Within r2SCAN-D4//PBE0-D3(BJ), gaseous CoCl2(AsH3) is found to have an energy of the broken-symmetry doublet relative to the quartet of 40.7 kJ/mol.